Q: What does r²SCAN+rVV10 give for NH adsorbed on the α-quartz SiO2 (0001) surface (9.7 geminal silanols nm⁻²) (coverage 0.70 per nm², reacted: NOH2 (with OH from the surface, on Si)) (remark: this method missed its lab check; other products may be lower)?
A: The ΔE_ads, reactive, from the gas phase (exothermic < 0) is -1.31 eV.

Task: estimate the ωB97M-V//r²SCAN+rVV10 result for SnCl4 adsorbed on Si(100)-(2×1), with one H on each dimer atom (coverage 0.85 per nm², reacted: split into SnCl3 (on Si) and Cl (on Si), 1 Sn-Cl bond opened) (remark: not checked against measurements; other products may be lower).
Answer: ΔE_ads, reactive, from the gas phase (exothermic < 0) -1.31 eV